First-principles data

HSE06+rVV10 on r2SCAN+rVV10 geometries run on one Zr atom on substrate-free monolayer 1H-WS2 with a W-centred vacancy complex that includes all six S neighbours, three from each face (remark: not checked against measurements; the empty opening is metastable; leaving the opening costs more) finished: cross-layer diffusion barrier starting at the landing site = 0.25 eV
HSE06+rVV10 on r2SCAN+rVV10 geometries run on Pb/1T-ZrS2 monolayer with one upper-face S monovacancy (one Pb atom, no substrate) (remark: not checked against measurements) finished: through-sheet diffusion barrier from above, starting at the landing site = 3.57 eV, penetration barrier from below, relative to the landing site = 2.52 eV
r2SCAN+rVV10 run on one Sc atom on free-standing pristine monolayer InSe (remark: not checked against measurements) finished: cross-layer diffusion barrier starting at the landing site = 1.00 eV
r2SCAN+rVV10 run on one Ti atom on free-standing pristine monolayer h-BN, at 6% biaxial tension (remark: not checked against measurements; assumes that the spin changes freely) finished: cross-layer diffusion barrier starting at the landing site = 3.03 eV
HSE06-D3(BJ) on r2SCAN+rVV10 geometries run on single P atom interacting with a perfect free-standing monolayer of 1H-WSe2 (remark: r2SCAN+rVV10 missed the one such barrier measured; bonds of the sheet break open; a trap on the path costs more to leave; the atom probably desorbs more easily than it passes; partly strain, at r2SCAN+rVV10's lattice constant) finished: barrier height for translocation through the sheet starting from where it lands = 2.03 eV
rev-vdW-DF2 on r2SCAN+rVV10 geometries run on one O atom on free-standing graphene with a six-atom hole (one ring) whose 6 rim atoms are replaced by O (remark: r2SCAN+rVV10 missed the one such barrier measured; the top is that of leaving the landing site, not of the opening itself; assumes that the spin changes freely; changing places with one of the sheet's atoms may be far easier; partly strain, at r2SCAN+rVV10's lattice constant) finished: barrier height for translocation through the sheet starting from where it lands = 3.37 eV
rev-vdW-DF2 on r2SCAN+rVV10 geometries run on lone strontium adatom on suspended monolayer 1H-MoTe2 with one oxygen dopant replacing an Te atom of the upper face (remark: not checked against measurements) finished: through-sheet diffusion barrier from above, starting at the landing site = 3.53 eV, penetration barrier from below, relative to the landing site = 2.17 eV
HSE06-D3(BJ) on r2SCAN+rVV10 geometries run on one C atom on free-standing graphene with a six-atom hole (one ring) whose 6 rim atoms each carry one H (remark: r2SCAN+rVV10 missed the one such barrier measured; a lower site may be missing; only between two bound sites, not for getting free; leaving the opening costs more; changing places with one of the sheet's atoms may be far easier; partly strain, at r2SCAN+rVV10's lattice constant) finished: barrier height for translocation through the sheet starting from where it lands = 1.85 eV